PBEsol gives the (001) surface of calcium carbide (CaC2) (I4/mmm) (6.3 Å slab) an electron affinity of 3.81 eV.
PBEsol predicts that the (11-20) surface of zinc germanium nitride (ZnGeN2) (R3m) (6.4 Å slab) has an E_vac − E_VBM of 5.67 eV.
r2SCAN predicts that C2NiY (Amm2) has a D(E) averaged from about 0.4 eV below to about 0.4 eV above E_F of 0.286 states/eV per atom.
PBE+D3(BJ) predicts that a two-dimensional structure of SSeW (R3m) (3L) (remark: doubtful) has an electron affinity of 3.27 eV.
PBEsol gives barium-site potassium in Al4Ba (I4/mmm) (substituted fraction x = 1/5) a D(E) averaged from about 0.4 eV below to about 0.4 eV above E_F of 0.280 states/eV per atom.
PBEsol gives nitrogen-site carbon (next to 4 Cr and 2 Ti) in Cr2N6Ti3Zr (P2/m) (8.33% C-doped) a D(E) averaged from about 0.4 eV below to about 0.4 eV above E_F of 0.435 states/eV per atom, a near-E_F spin polarization of -1.77 %, a total spin magnetic moment of the cell of 7.201 μB and a largest on-site spin moment of 1.984 μB.
PET-MAD-S 1.6 (machine-learned potential) predicts that the (10-10) surface of Ga6AsP2Sb3 (P31m) (18.7 Å film) has a specific surface energy of 0.45 J m-2.
PBE gives the (001) surface of MgPb (C2/m) (10.7 Å film) an average nearest-neighbor distance ⟨d_NN⟩ of 3.139 Å, a slab thickness between the outermost nuclei of 8.308 Å and a minimum interatomic distance of 3.127 Å.
WC gives the (010) surface of Ga2AlAsSb2 (Imm2) (8.5 Å film) an E_vac − E_VBM of 4.59 eV.
r2SCAN predicts that the (111) surface of nickel (Ni) (4.1 Å slab) has a vacuum work function of 5.00 eV. Measurements on the (111) surface of Ni (Fm-3m) find a work function of 5.22 eV (fcc, single crystal, (111) face, thermionic emission).
PBE predicts that Te substituting for Se in wurtzite CdSe (P63mc) (1 in 18) has a calculated largest energy gap near the Fermi level of 0.512 eV and a calculated occupied-unoccupied gap of 0.512 eV. When undoped CdSe (P63mc) is measured, the band gap is 1.8 eV (295 K).
PBEsol gives cobalt-site gold in Co2Ta (Fd-3m) (substituted fraction x = 1/16) a lattice parameter a of 6.697 Å, an avg. dopant–NN distance (6 neighbors) of 2.465 Å and a relative change in volume per atom of 2.604 %.
PET-OMAD-S (machine-learned potential) predicts that the (11-20) surface of Au2In3Sn (R3m) (4.6 Å film) has a specific surface energy of 0.63 J m-2.
PBE+D3 predicts that a two-dimensional structure of BiSb3Te6 has an electron affinity of 4.01 eV.
PBE predicts that a (11-20)-oriented N2NbSY surface (P-6m2) (3.6 Å slab) (remark: doubtful: it includes the strain energy of another functional's geometry) has a specific surface energy of 0.70 J m-2.
PBE gives a (001)-oriented S-Al2CuMg surface (10.6 Å slab) a vacuum work function of 4.34 eV.